Relaxed structures from a DFT study of the reaction SiH2Cl2(g) → SiH2Cl* + Cl* (dissociative adsorption; SiH2Cl goes to the N rest atom and Cl to the Al adatom) at an adatom and the nearest rest atom (bare Al and bare N) on clean AlN(000-1)-2×2 with Al adatoms

They can include metastable forms and reference structures, such as a clean host or a free molecule. Learned potentials proposed many of the starting structures, and made any amorphous part.

A slab (Al51Cl2H20N51Si), relaxed in r2SCAN+rVV10 with the first 45 atoms held:
125
Lattice="10.7519 0 0 -5.3759 9.3114 0 0 0 30" pbc="T T F"
H 0.842 0.057 6
H 2.317 0.795 6
H 7.594 2.252 6
H 6.218 3.161 6
H 7.692 3.899 6
H 2.218 5.356 6
H 0.842 6.265 6
H 2.317 7.003 6
H -3.158 8.459 6
N 1.792 0 6.337
N 7.168 3.104 6.337
N 1.792 6.208 6.337
H 7.168 0 6.707
H -0.896 1.552 6.707
H 4.48 1.552 6.707
H 1.792 3.104 6.707
H -0.896 4.656 6.707
H 4.48 4.656 6.707
H -3.584 6.208 6.707
H -0.896 7.76 6.707
H 4.48 7.76 6.707
Al 1.792 0 8.287
Al 7.168 0 8.287
Al -0.896 1.552 8.287
Al 4.48 1.552 8.287
Al 1.792 3.104 8.287
Al 7.168 3.104 8.287
Al -0.896 4.656 8.287
Al 4.48 4.656 8.287
Al -3.584 6.208 8.287
Al 1.792 6.208 8.287
Al -0.896 7.76 8.287
Al 4.48 7.76 8.287
N 3.584 0 8.875
N 8.96 0 8.875
N 0.896 1.552 8.875
N 6.272 1.552 8.875
N -1.792 3.104 8.875
N 3.584 3.104 8.875
N 0.896 4.656 8.875
N 6.272 4.656 8.875
N -1.792 6.208 8.875
N 3.584 6.208 8.875
N -4.48 7.76 8.875
N 0.896 7.76 8.875
Al 0.897 7.758 10.749
Al 3.581 -0.001 10.765
Al 8.96 0.001 10.756
Al 0.898 1.55 10.751
Al 6.273 1.554 10.766
Al 3.584 3.104 10.758
Al 8.958 3.102 10.765
Al 0.898 4.656 10.765
Al 6.272 4.654 10.751
Al -1.793 6.208 10.756
Al 3.583 6.206 10.765
Al -4.478 7.761 10.767
N 1.787 0.011 11.387
N 4.48 1.55 11.357
N -0.882 1.553 11.381
N 1.785 3.093 11.382
N 7.162 3.115 11.384
N -0.895 4.655 11.354
N 4.492 4.656 11.383
N 1.786 6.218 11.382
N 7.161 6.196 11.38
N -0.883 7.761 11.378
N 4.48 7.757 11.356
N 1.785 9.301 11.379
Al 4.478 1.547 13.23
Al -0.898 4.658 13.224
Al 4.482 7.759 13.228
Al 1.786 0.012 13.275
Al -0.877 1.553 13.267
Al 1.784 3.087 13.268
Al 7.158 3.12 13.27
Al 4.496 4.654 13.271
Al 1.786 6.22 13.264
Al 7.158 6.195 13.266
Al -0.884 7.76 13.261
Al 1.787 9.302 13.261
N 8.958 0.006 13.813
N 6.276 1.552 13.815
N 3.581 3.105 13.819
N 8.958 3.101 13.816
N 0.901 4.657 13.817
N -1.795 6.213 13.812
N 3.578 6.202 13.823
N -4.477 7.759 13.814
N -1.792 9.301 13.828
N 0.897 1.552 14.025
N 6.271 4.656 14.023
N 0.898 7.76 14.01
Al 3.629 0.077 15.691
Al 6.157 1.556 15.67
Al 3.64 3 15.674
Al -1.738 3.202 15.67
Al 0.784 4.652 15.667
Al -1.76 6.129 15.668
Al 3.644 6.306 15.679
Al 6.177 7.758 15.673
Al 3.647 9.217 15.667
Al 0.903 1.536 16.016
Al 6.277 4.67 16.014
Al 0.896 7.774 15.966
N 4.477 1.542 16.248
N -0.902 4.667 16.236
N 4.487 7.762 16.241
N 7.231 0.109 16.417
N 9.733 1.555 16.428
N 7.229 2.999 16.429
N 1.85 3.212 16.431
N 4.353 4.655 16.431
N -3.523 6.32 16.434
N -3.521 9.196 16.438
N 1.842 6.106 16.452
N -1.013 7.74 16.464
Al 8.064 1.552 17.238
Al 2.692 4.648 17.247
Al -2.717 7.761 17.325
H -0.451 5.711 18.157
H 0.64 8.107 18.623
Si -0.153 6.917 18.948
Cl -2.132 7.69 19.55
Cl 0.599 6.283 20.774

A slab (Al51Cl2H20N51Si), relaxed in r2SCAN+rVV10 with the first 45 atoms held:
125
Lattice="10.7519 0 0 -5.3759 9.3114 0 0 0 30" pbc="T T F"
H 0.842 0.057 6
H 2.317 0.795 6
H 7.594 2.252 6
H 6.218 3.161 6
H 7.692 3.899 6
H 2.218 5.356 6
H 0.842 6.265 6
H 2.317 7.003 6
H -3.158 8.459 6
N 1.792 0 6.337
N 7.168 3.104 6.337
N 1.792 6.208 6.337
H 7.168 0 6.707
H -0.896 1.552 6.707
H 4.48 1.552 6.707
H 1.792 3.104 6.707
H -0.896 4.656 6.707
H 4.48 4.656 6.707
H -3.584 6.208 6.707
H -0.896 7.76 6.707
H 4.48 7.76 6.707
Al 1.792 0 8.287
Al 7.168 0 8.287
Al -0.896 1.552 8.287
Al 4.48 1.552 8.287
Al 1.792 3.104 8.287
Al 7.168 3.104 8.287
Al -0.896 4.656 8.287
Al 4.48 4.656 8.287
Al -3.584 6.208 8.287
Al 1.792 6.208 8.287
Al -0.896 7.76 8.287
Al 4.48 7.76 8.287
N 3.584 0 8.875
N 8.96 0 8.875
N 0.896 1.552 8.875
N 6.272 1.552 8.875
N -1.792 3.104 8.875
N 3.584 3.104 8.875
N 0.896 4.656 8.875
N 6.272 4.656 8.875
N -1.792 6.208 8.875
N 3.584 6.208 8.875
N -4.48 7.76 8.875
N 0.896 7.76 8.875
Al 3.579 3.11 10.747
Al 8.963 -0.001 10.759
Al 0.899 1.551 10.753
Al 6.279 1.554 10.758
Al -1.791 3.104 10.768
Al 0.898 4.657 10.773
Al 6.271 4.654 10.751
Al -1.793 6.206 10.759
Al 3.581 6.207 10.772
Al -4.479 7.761 10.77
Al 0.897 7.756 10.751
Al -1.799 9.306 10.755
N 4.476 1.551 11.328
N 1.791 0.012 11.394
N -0.88 1.553 11.38
N 1.791 3.09 11.393
N 7.161 3.113 11.381
N 4.49 4.649 11.386
N -0.895 4.655 11.363
N 1.785 6.218 11.385
N 7.16 6.197 11.379
N -0.888 7.767 11.381
N 4.482 7.758 11.363
N 1.784 9.303 11.375
Al 4.472 1.56 13.171
Al -0.888 4.65 13.244
Al 4.477 7.757 13.245
Al 1.774 0.025 13.28
Al -0.884 1.551 13.268
Al 1.779 3.082 13.285
Al 7.163 3.134 13.264
Al 4.501 4.657 13.275
Al 1.787 6.211 13.277
Al 7.161 6.198 13.266
Al -0.871 7.758 13.263
Al 1.785 9.284 13.258
N 3.599 0.03 13.836
N 8.951 0.009 13.814
N 6.24 1.553 13.787
N 8.952 3.092 13.816
N 0.909 4.645 13.822
N -1.793 6.22 13.811
N 3.585 6.195 13.817
N -4.464 7.767 13.823
N 3.6 3.075 13.853
N 0.886 1.549 14.039
N 6.273 4.664 14.009
N 0.892 7.757 14
Al 6.256 1.556 15.598
Al 3.616 0.04 15.659
Al 3.584 3.121 15.696
Al -1.752 3.183 15.685
Al 0.826 4.651 15.698
Al -1.728 6.102 15.666
Al 3.62 6.272 15.693
Al 6.154 7.763 15.679
Al 3.62 9.229 15.682
Al 0.867 1.584 16.049
Al 6.253 4.661 16.006
Al 0.928 7.728 15.99
N -0.886 4.644 16.215
N 4.468 7.759 16.217
N 7.202 0.113 16.374
N 4.521 1.556 16.41
N 7.205 2.993 16.38
N 4.354 4.651 16.448
N 1.856 6.097 16.404
N -3.518 6.316 16.425
N -1.018 7.769 16.421
N 9.691 1.55 16.477
N 1.872 3.206 16.461
N -3.499 9.218 16.452
Al 7.999 1.549 17.327
Al -2.688 7.734 17.263
Al 2.659 4.72 17.474
Si 4.558 1.529 18.121
H 4.069 0.265 18.716
H 3.991 2.704 18.791
Cl 6.536 1.541 19.177
Cl 2.595 4.846 19.586

A slab (Al51Cl2H20N51Si), relaxed in r2SCAN+rVV10 with the first 45 atoms held:
125
Lattice="10.7519 0 0 -5.3759 9.3114 0 0 0 30" pbc="T T F"
H 0.842 0.057 6
H 2.317 0.795 6
H 7.594 2.252 6
H 6.218 3.161 6
H 7.692 3.899 6
H 2.218 5.356 6
H 0.842 6.265 6
H 2.317 7.003 6
H -3.158 8.459 6
N 1.792 0 6.337
N 7.168 3.104 6.337
N 1.792 6.208 6.337
H 7.168 0 6.707
H -0.896 1.552 6.707
H 4.48 1.552 6.707
H 1.792 3.104 6.707
H -0.896 4.656 6.707
H 4.48 4.656 6.707
H -3.584 6.208 6.707
H -0.896 7.76 6.707
H 4.48 7.76 6.707
Al 1.792 0 8.287
Al 7.168 0 8.287
Al -0.896 1.552 8.287
Al 4.48 1.552 8.287
Al 1.792 3.104 8.287
Al 7.168 3.104 8.287
Al -0.896 4.656 8.287
Al 4.48 4.656 8.287
Al -3.584 6.208 8.287
Al 1.792 6.208 8.287
Al -0.896 7.76 8.287
Al 4.48 7.76 8.287
N 3.584 0 8.875
N 8.96 0 8.875
N 0.896 1.552 8.875
N 6.272 1.552 8.875
N -1.792 3.104 8.875
N 3.584 3.104 8.875
N 0.896 4.656 8.875
N 6.272 4.656 8.875
N -1.792 6.208 8.875
N 3.584 6.208 8.875
N -4.48 7.76 8.875
N 0.896 7.76 8.875
Al 3.582 3.111 10.75
Al 0.896 1.55 10.751
Al 6.281 1.553 10.757
Al -1.793 3.106 10.769
Al 0.896 4.66 10.771
Al 6.274 4.656 10.751
Al -1.793 6.206 10.759
Al 3.581 6.209 10.769
Al 0.898 7.755 10.751
Al 6.272 7.758 10.77
Al -1.796 9.303 10.759
Al 3.585 9.309 10.759
N 4.483 1.55 11.324
N 1.787 0.009 11.379
N -0.887 1.553 11.377
N 1.786 3.095 11.376
N 7.159 3.114 11.387
N -0.897 4.656 11.368
N 4.494 4.658 11.383
N 1.788 6.22 11.391
N 7.162 6.195 11.387
N -0.881 7.758 11.383
N 4.479 7.757 11.368
N 1.782 9.301 11.384
Al 4.482 1.552 13.168
Al -0.897 4.667 13.25
Al 4.479 7.748 13.25
Al 1.775 0.013 13.263
Al -0.886 1.552 13.263
Al 1.774 3.091 13.26
Al 7.16 3.132 13.271
Al 4.505 4.665 13.27
Al 1.789 6.218 13.283
Al 7.165 6.197 13.279
Al -0.871 7.75 13.27
Al 1.784 9.283 13.268
N 3.598 0.015 13.792
N 8.951 0.004 13.821
N 6.26 1.552 13.81
N 3.598 3.088 13.791
N 8.951 3.099 13.822
N 0.903 4.656 13.821
N -1.797 6.224 13.845
N 3.579 6.19 13.846
N -4.472 7.758 13.821
N 0.888 1.552 13.989
N 6.275 4.66 14.04
N 0.899 7.756 14.04
Al 3.595 0.018 15.619
Al 6.234 1.551 15.635
Al 3.594 3.086 15.618
Al -1.73 3.214 15.677
Al 0.808 4.654 15.689
Al -1.753 6.15 15.727
Al 3.623 6.264 15.728
Al 6.183 7.76 15.689
Al 3.646 9.201 15.677
Al 0.904 1.552 15.97
Al 6.267 4.69 16.049
Al 0.892 7.725 16.049
N 4.477 1.552 16.209
N -0.891 4.672 16.238
N 4.485 7.743 16.238
N 7.223 0.112 16.444
N 9.736 1.552 16.418
N 7.223 2.991 16.444
N 1.862 3.187 16.374
N -3.514 9.227 16.374
N 4.348 4.619 16.461
N 1.859 6.065 16.494
N -3.517 6.35 16.494
N -1.028 7.795 16.461
H 4.486 1.553 17.234
Al 8.09 1.551 17.255
Al 2.671 4.573 17.389
Al -2.706 7.84 17.387
Cl 2.605 3.674 19.522
Cl -2.778 8.744 19.523
Si 3.76 1.545 19.602
H 3.378 1.547 21.064
